DFT results

rev-vdW-DF2 predicts that MoF6 adsorbed on Mo(110) precovered with 23.2 B per nm² (1.12 nm² cell) has a total net Bader charge summed over the adsorbate atoms of -0.75 e and a work-function difference between the surface with and without the adsorbate of 0.25 eV. rev-vdW-DF2 with HSE06 band edges predicts that beryllium at the magnesium position in CdMg3Te4 (space group P-43m, No. 215) (an ordered alloy, with the pure elements as reservoirs) (remark: not checked against measurements) has an E_form (E_F at midgap) of 1.24 eV and a ground-state defect charge for E_F − E_V = E_g/2 of 0.00 e.